DFT results

1. InGaZnO4 in a low-density amorphous state at 4.75 g/cm³, In atom (bonded to 5 O at 2.04 to 2.23 Å) (the higher in coupling of 2 such), quenched, defect-free, sample ID 8: r2SCAN with semicore states (remark: such values missed their lab check, which had only other elements; a learned potential made the glass) ¹¹⁵In quadrupolar coupling constant C_Q 213 MHz